Crystal & Case & Functional & Remark & Gibbs energy of the second transition state relative to the separated reactants (H transfer, 25 °C) [kJ/mol] & Gibbs energy of the fourth transition state relative to the separated reactants (2 H transfers, 25 °C) [kJ/mol] & Gibbs energy of the fifth transition state relative to the separated reactants (H transfer, 25 °C) [kJ/mol] \\
\hline
aqueous-phase acidic hydrolysis of the silicon–nitrogen bond by H$_{3}$O⁺ in silicon nitride modeled as the Si(NH$_{2}$)$_{3}$-NHSi(NH$_{2}$)$_{3}$ cluster & 3 additional explicit water molecules, 1 M etchant, associative mechanism & r²SCAN-D4/SMD//B3LYP-D4 & this method missed its lab check; in ωB97M-V/SMD it lies below a neighboring minimum, so is no barrier from that side & -51.7 & -51.3 & -46.4 \\